Calculated properties

We ran HSE06 on interstitial Al in wurtzite GaN (space group P63mc) (charge +3) and found that its distance from Al to N (the 3 nearest N) is 1.88 Å, its stretching force constant between Al and N (the 3 nearest N) is 9.0 eV/Å², its distance from Al to Ga (the 3 nearest Ga) is 2.42 Å, its stretching force constant between Al and Ga (the 3 nearest Ga) is 8.6 eV/Å², its distance from Al to N (the 4th to 6th nearest N) is 2.50 Å and its stretching force constant between Al and N (the 4th to 6th nearest N) is -2.6 eV/Å².